crystal; space group; system; theory; remark; result; experimental value
Hf(OtBu)4 adsorbed on bare β-Mo2N(001); -; 0.69 intact molecules per nm²; r²SCAN+rVV10; the surface is metastable, as it has a lower form; "total Bader charge summed over the adsorbate atoms, net of nuclear charge -0.93 e; change in surface work function due to the adsorbate -1.56 eV"; -
adsorbate-free Mo (110) facet; -; "O atom (bonded to C, and to Mo of the surface; accepting an H bond from O) of intact adsorbed acetylacetone (enol), adsorbate coverage of 0.89 per nm²"; RPBE ΔSCF on r²SCAN+rVV10 geometries; its lab check passed, but had no case like this; O 1s core-electron binding energy (CEBE) from EF on a scale anchored to one measured line 531.17 eV; -
isolated Lu⁰–Ir⁰ atom pair; -; most stable electronic state found, E = 0 for the dissociated atoms; scalar-relativistic PBE0; not checked against measurements; two-body interaction energy at 1 Å separation 265.7 eV; -
methylated amorphous SiO2 (a model of SiOCH), with 2.8 Si-CH3 and 1.4 OH per nm²; -; AlCl3 adsorbed, 1.45 nm² cell; rev-vdW-DF2//r²SCAN+rVV10; "not checked against measurements; one patch of a glass that a learned potential made; the slab may have a lower form"; non-dissociative adsorption energy (negative if bound) -1.24 eV; -
anatase-type TiO2; -; (001) film strained 50% of the way to the lattice of SrVO3, space group I41/amd, the ideal anatase cell's axes a ≤ b; PBEsol on r²SCAN+rVV10 geometries; this method missed its lab check; "optical relative permittivity parallel to a 6.89; electronic dielectric constant ε∞ along b 6.89; c-axis electronic dielectric constant 6.33"; -
Si (Fd-3m) substitutionally doped with 1.5×10²¹ cm⁻³ Tl (3.12 at.%); -; non-SOC calculation, ordered array of neutral impurities, host at its undoped r2SCAN lattice constants; r²SCAN; the same calculation in HSE06 missed its lab check; "calculated Eg(charged) − Eg(neutral) for the undoped host with as many holes in jellium 0.032 eV; optical mass of the pristine host at the same hole density with compensating jellium 0.396 m_e; unscreened plasma energy of the undoped host at the same hole concentration with a jellium background 2.32 eV"; -
CHCCHCHCC adsorbed at the (011) face of IrSi with Si termination (axis convention b < a < c); -; -; rev-vdW-DF2; -; "q_Bader(ads) -2.50 e; adsorption-induced work function change at a coverage of one adsorbate per 1.57 nm² -0.27 eV; harmonic ν_max of the adsorbate 3049 1/cm"; -
Ti5Si3; P63/mcm; (10-11) surface, outer planes as cut: Ti2/Si/Ti/TiSi at depths of 0.0/0.6/0.7/1.0 Å; RPBE//rev-vdW-DF2; not checked against measurements; vacuum work function 3.43 eV; Ti5Si3 (P63/mcm): work function 3.71 eV
wurtzite GaN co-doped with Zn (25% of cation sites) and Mo (8.33% of cation sites); -; stress-free, Ga32Zn12Mo4N48 SQS supercell, one configuration, monodomain; HSE; not checked against measurements; "piezoelectric stress coefficient e33 0.62 C/m²; piezoelectric stress coefficient e31 -0.22 C/m²; piezoelectric stress coefficient e15 -0.17 C/m²; e31,f -0.40 C/m²"; -
gas-phase reaction RuH2(PF3)4 → RuH(PF3)4 + H; -; -; a collision-limit estimate on r²SCAN-D4//PBE0-D3(BJ) with Lindemann falloff; not checked against measurements; log10 of the upper-bound first-order rate constant (s⁻¹) at 300 °C under 100 Pa of N2 -11.4; -
polar o-HfO2 with 6.25% of the cations replaced by La and 1.56% of the O sites left vacant as compensation; -; zero stress, single Hf30La2O63 SQS, homogeneous polarization switching via the tetragonal phase; r²SCAN+rVV10; "this method missed its lab check; the tetragonal structure is distorted; real films switch at far lower fields"; "intrinsic coercive field from the maximum slope of the switching path, forward 20.1 MV/cm; backward intrinsic coercive field (maximum-slope estimate from the switching path) 10.7 MV/cm"; -
the gas-phase reaction Co(allyl)(CO)3 → Co(CO)3 + allyl; -; -; a collision-limit estimate on ωB97M(2)//PBE0-D3(BJ); "not checked against measurements; far from the other functionals"; "maximum possible log10 k∞ at 200 °C, k∞ in s⁻¹ -22.2; maximum possible log10 k∞ at 300 °C, k∞ in s⁻¹ -14.8; maximum possible log10 k∞ at 400 °C, k∞ in s⁻¹ -9.6"; -
Si2N2O; Cmc21; substitutional Ti impurity at the Si site (Ti_{Si}), charge -1, spin 1/2, about C1 symmetry, nucleus: Ti with 1 O at 1.84 Å and 3 N at 1.95 to 1.97 Å, part of the defect and with the most spin; HSE; "transition-metal guests' couplings missed their lab check; the orbital term is left out, and may be large"; ⁴⁷Ti anisotropic hyperfine coupling b (A∥ = a + 2b) 15.5 MHz; -
GaCl⁻ + NH3⁺ ion-pair channel of gas-phase GaCl(NH3) under electron impact; -; -; CCSD(T)//ωB97X-D3(BJ); not checked against measurements; thermodynamic threshold (T = 0 K) 10.31 eV; -
otherwise chlorine-covered germanium (001)-(2×1) surface; -; reaction BH3(g) → BH2* + H* (dissociative adsorption) at the two atoms of one dimer (bare Ge and bare Ge), periodic surface cell, 2.56 nm²; r²SCAN+rVV10; "not checked against measurements; other bonds change too"; reaction energy from separated reactants to product -1.71 eV; -
CH2F2/Si(100)-(2×1)-Cl (one Cl bonded to each dimer atom); -; 0.85 intact molecules per nm²; r²SCAN+rVV10; -; "distortion energy of the surface on adsorption 0.00 eV; deformation energy of the adsorbate 0.00 eV; adsorbate-surface interaction energy E_int at the adsorbed geometry -0.19 eV; adsorption energy contribution from nonlocal vdW correlation -0.11 eV; adsorption-induced change in zero-point energy 0.02 eV; highest-frequency harmonic mode of the adsorbate 3112 1/cm"; -
the gas-phase dissociative ionization e⁻ + CH2FI → CH2I⁺ + F + 2 e⁻; -; -; B2GP-PLYP-D3(BJ)//ωB97X-D3(BJ); this method's mean absolute error is over its lab check's limit; thermodynamic threshold (T = 0 K) 12.82 eV; -
ZrSi2; Cmcm; Zr self-interstitial (Zr_{i}); RPBE + transition-state theory with r²SCAN vibrations; "the same calculation in r2SCAN missed its lab check on diffusion in compounds; a lower path may exist"; log10 of the defect diffusion coefficient along the b axis in cm²/s at 300 °C -34.6; -
H-terminated Si0.5Ge0.5(100)-(2×1) surface with one H per dimer atom; -; etch step (*Si)2(*SiH)GeF + HF(g) + H2O(g) → (*Si)2GeF2 + *SiH2 + H2O(g) (HF breaking the Ge-Si dimer bond, with H2O as the proton's relay), four-coordinate germanium site, initial bond distances 1.76 Å to fluorine and 2.40, 2.41 and 2.45 Å to silicon, 1.22 nm² cell; transition-state theory on ωB97M-V//r²SCAN+rVV10; "r2SCAN+rVV10 missed its lab check on barriers; one random arrangement of the alloy"; "common logarithm of the elementary-step rate constant in s⁻¹ at 25 °C, referenced to the adsorbed state -15.6; common logarithm of the elementary-step rate constant in s⁻¹ at 250 °C, referenced to the adsorbed state -3.9; common logarithm of the elementary-step rate constant in s⁻¹ at 600 °C, referenced to the adsorbed state 2.3"; -
atomic Cl adlayer on Hf/N-terminated HfN(100); -; cell cross-section 1.03 nm^2; rev-vdW-DF2; "not checked against measurements; the surface itself rearranges; at best metastable in rev-vdW-DF2; a forced packing, past saturation; the program warned about an electronic state"; mean energy of formation per adsorbate from Cl2(g) at 12.7 per nm² -2.02 eV; -
B2 ScCu; Pm-3m; DFT-r2SCAN optimised crystal structure; r²SCAN; -; ρλ at constant λ 9.32 ×10⁻¹⁶ Ω m²; -
hydroxylated hexagonal La2O3(0001), with 10.0 OH per nm²; -; reaction O-H* + Hf(NMe2)4 → O-Hf(NMe2)3* + HNMe2 (first ligand exchange), 1.20 nm² cell; ωB97M-V//r²SCAN+rVV10; not checked against measurements; "pre-reaction adsorption energy, negative when bound -2.15 eV; reaction energy from separated reactants to separated products -1.41 eV; reaction energy ΔE, separated reactants → separated products, at the most favorable site found -2.54 eV; reaction energy from separated reactants to adsorbed products, before desorption -2.08 eV; desorption energy E_des (gaseous product) 0.67 eV"; -
rearranged form of amorphous Al2O3 with F; -; 1.11 nm^2 surface supercell; r²SCAN+rVV10; one patch of a glass that a learned potential made; "energy of the highest occupied electronic state in the slab's upper half, with the vacuum level at zero -8.82 eV; E_CBM − E_vac for the slab's top half -3.23 eV"; -
the gas-phase reaction GeHI3 → GeHI2 + I; -; -; r²SCAN-D4//PBE0-D3(BJ); -; ΔH_diss(298 K) of the bond 230.5 kJ/mol; -
the gas-phase dissociative ionization e⁻ + Al(iBu)2 → Al(iBu) + iBu⁺ (rearranged) + 2 e⁻; -; -; B2GP-PLYP-D3(BJ)//ωB97X-D3(BJ); not checked against measurements; thermodynamic threshold (T = 0 K) 8.24 eV; -
a-HfO2 slab with 6.7 surface OH per nm²; -; "reaction [C2H5S]* + HfCl4 → Cl* + [C2H5S]HfCl3 at a full inhibitor layer of ethanethiol (bound by EtSH + OH* → C2H5S* + H2O; 3.3 per nm²), simulation cell cross-section 1.19 nm²"; optB88-vdW//r²SCAN+rVV10; "not checked against measurements; one patch of a glass that a learned potential made"; reaction energy from the separated reactants to the separated products 0.18 eV; -
hydroxylated monoclinic ZrO2(-111) with 4.5 bridging OH nm⁻²; -; "MoCl5 adsorbed on a full inhibitor layer of acetylacetone (enol) (bound by Hacac + OH* → C5H7O2* + H2O; 3.0 per nm²), less one molecule per cell,, simulation cell cross-section 1.33 nm²"; optB88-vdW//r²SCAN+rVV10; "not checked against measurements; the reference layer relaxed to a lower form"; non-dissociative adsorption energy (negative if bound) -0.92 eV; -
an O vacancy with added NH near the interface of amorphous Al2O3 on amorphous In3GaZn2O8; -; 0.4 Å into the amorphous In3GaZn2O8 from interface 1; HSE; one site in one model; net spin magnetic moment in charge state +2 0.00 Bohr magnetons; -
gaseous BH2(NMe2); -; name: (dimethylamino)borane; r²SCAN-D4//ωB97X-D3(BJ); not checked against measurements; IP_ad 8.93 eV; -
bare (0001) face of ruthenium; -; "(1-ethyl-1,4-cyclohexadiene)(ethylbenzene)ruthenium adsorbed on a full inhibitor layer of butanethiol (bound by BuSH → C4H9S* + ½ H2; 5.7 per nm²), lateral cell area 1.57 nm², under 10 Pa of gas"; transition-state theory on rev-vdW-DF2//r²SCAN+rVV10; "not checked against measurements; with estimated vibrations"; lg θeq for molecular adsorption at 250 °C, with no reactions considered -11.2; -
wurtzite-type Al0.67Sc0.33N doped with hafnium on 2.08% of the cation sites and carbon on 2.08% of the anion sites; -; stress-free, Al31Sc16HfCN47 SQS supercell, one configuration, monodomain; r²SCAN; the same calculation in r2SCAN+rVV10 missed its lab check; "d33 piezoelectric coefficient 24.2 pm/V; d31 piezoelectric coefficient -8.5 pm/V; d15 piezoelectric coefficient -1.9 pm/V; d33,f with in-plane substrate clamping, along c 13.11 pm/V"; -
aqueous cleavage of the Ge-N bond of Ge(OH)3-NHGeH3 (a cluster model of germanium oxynitride) by HF2⁻; -; extra explicit waters: 3, etchant: 1 M, mechanism: associative; r²SCAN-D4/SMD//B3LYP-D4; "this method missed its lab check; the change with temperature is unreliable"; log10(k_Eyring/s⁻¹) per bond at 80 °C with 1 mol/L etchant 7.9; -